Calculated properties

crystal, symmetry, system, functional, minimum optical phonon frequency ω_min at the Γ point (imaginary modes negative) [cm-1]
KVOBr3Cl, P1, "under biaxial strain of +1.5% in the (001) plane, other dimensions fixed", PBEsol, 49.59